With rev-vdW-DF2, we obtain for NCCN adsorbed on the Ru(10-15) surface a shortest N-Ru distance (adsorbate N, surface Ru) of 2.00 Å, a shortest C-Ru distance (adsorbate C, surface Ru) of 2.10 Å, a longest intra-adsorbate N-C bond length of 1.39 Å and a length of the C–C bond in the adsorbed state of 1.50 Å. With vdW-DF2, we obtain for aniline adsorbed on bare RuAl(110) (not dissociated, surface concentration 1.00E14 cm-2) a shortest adsorbate–surface N–Ru distance of 2.42 Å.